First-principles data

We ran r2SCAN on MgBe8P6 (R-3m) and found that its volume is 13.6 Å³ per atom. We ran r2SCAN+rVV10 on Cu4(SO4)Te (P1, #1) and found that its volume is 12.9 Å³ per atom. When ZrNb2Fe5 (P6_3mc, #186) is calculated with r2SCAN, the volume is 14.5 Å³ per atom. When Mo4B (P4/mbm) is calculated with r2SCAN, the volume is 13.6 Å³ per atom. When FeIr (Pm-3m, #221) is calculated with r2SCAN, the volume is 13.4 Å³ per atom. We ran r2SCAN+rVV10 on AgAu2NpSe6 (C2/m, #12) and found that its volume is 23.6 Å³ per atom. We ran r2SCAN+U on LiMnMoO4F (Cc, #9) and found that its volume is 13.8 Å³ per atom. When Cu3MoO6 (C2/c) is calculated with r2SCAN, the volume is 11.3 Å³ per atom.